Simulation summary

GaK$_2$Se$_6$Tl (Cm) was studied in DFT (r2SCAN) (remark: doubtful: the cell and its end members may not have kept one structure), where its KTlSe$_3$–KGaSe$_3$ mixing energy (Cmc21 endmembers as reference) equals 81.48 meV atom⁻¹.